Calculations on a C atom (in C5H7O2; bonded to 3 H and C; one of 2 alike) of reacted acetylacetone (enol) (split into C5H7O2 (on Zr) and H (on O)) on hydroxylated monoclinic ZrO2 (001) facet with 7.5 μ-OH groups per nm² (coverage = 0.93/nm2) with PBEsol ΔSCF on r²SCAN+rVV10 geometries (remark: not checked against measurements; other products may be lower) yield a core-level shift of C 1s with respect to the C bonded to 3 H and C in gaseous acetylacetone, averaged over 2 such atoms of -1.28 eV.

Calculations on the reaction Ir(C2H4)2(acac)(g) + 7/2 O2(g) → Ir(s) + 9 CO(g) + 15/2 H2(g) (acac: acetylacetonate) with ωB97M-V with measured sublimation enthalpies (remark: this method missed its lab check) yield an enthalpy change of the reaction at 298 K of -7.25 eV.

Calculations on La_Hf in ferroelectric orthorhombic HfO2 (spin magnetic moments of 1 and 0 μB in charge states 0 and -1, respectively) with DD-r²SCAN (remark: the same atoms are lower as another defect; from an extrapolated curve; such barriers missed their lab check, and real ones can be far lower) yield an E_b,n (classical, CC diagram, q = 0 before capture) of 2.07 eV, a ΔE_b for hole capture, q = -1 (classical, from potential energy curves along the configuration coordinate) of 0.00 eV and a ΔE_b for h⁺ capture (Marcus), initial charge state -1 of 0.01 eV.

With r²SCAN, we obtain for an isolated 3.06 nm thick (11-20) slab of WC [P-6m2] (21-layer slab at 300 K, current in the [0001] direction) (remark: not checked against measurements; magnetic here, unlike the bulk, perhaps spuriously; functionals differ widely on its moments) a width-normalized ballistic conductance of 11.3 G₀/nm, a ballistic conductance per unit cross-sectional area of 0.286 ×10¹⁵ S/m², a per-area ballistic conductance ratio (G/A)/(G/A)_bulk of 1.29, a (σ/τ)/(σ/τ)_bulk at equal constant τ of 1.07 and a majority-spin ballistic conductance fraction G_maj/(G_maj + G_min) of 58 %.

With harmonic transition-state theory on rev-vdW-DF2, we obtain for the AlI3* → AlI2* + I* step on Al/Sc-terminated Al3Sc(111) carrying 2.5 preadsorbed acetylacetonate (acac) ligands per nm² (2.03 nm² cell, acac: acetylacetonate) (remark: this method missed its lab check on clean surfaces' barriers; the layer rearranges into a higher form than its reference, and a lower one may exist; an adsorbed state may be short-lived; may be too fast, as any rise to the separated fragments isn't counted) a lg(k_fwd/s⁻¹) at 200 °C of 11.8, a lg(k_fwd/s⁻¹) at 300 °C of 11.9 and a lg(k_fwd/s⁻¹) at 400 °C of 11.9.

With r²SCAN, we obtain for a Si vacancy with added 2 H near the interface of SiO2 on the polar faces of 4H-SiC (0.7 Å into the 4H-SiC from interface 1, the Si face, (0001), of 4H-SiC against SiO2) (remark: one site in one model; a broken-symmetry spin state; the same calculation in HSE06 missed its lab check) a position of the 0/-1 charge transition level relative to the valence-band maximum of 4H-SiC of 0.87 eV.

Calculations on the gas-phase dissociative ionization e⁻ + La(NEtMe)2(OH) → La(NEtMe)2 + OH⁺ + 2 e⁻ with B2GP-PLYP-D3(BJ)//ωB97X-D3(BJ) (remark: not checked against measurements) yield a 0 K thermochemical limit for the reaction of 18.16 eV.

With r²SCAN, we obtain for an O atom (bonded to 1 In and 2 Ga; 3.36 Å from the defect) at an O vacancy (charge 0; the missing O was bonded to 1 In and 2 Ga; nearest metals In at 1.3 Å, Ga at 1.8 Å, Ga at 2.4 Å, In at 3.3 Å and Zn at 3.5 Å) in non-crystalline In–Ga–Zn oxide with [In]:[Ga]:[Zn] = 2:3:1 (remark: not checked against measurements; a learned potential made the glass; with the core hole its sign may differ) an O 1s XPS binding energy shift (initial-state approximation) referenced to the mean of all O sites in the defect-free film of -0.45 eV and an initial-state O 1s core-level binding energy shift relative to the same atom in the defect-free structure of 0.32 eV.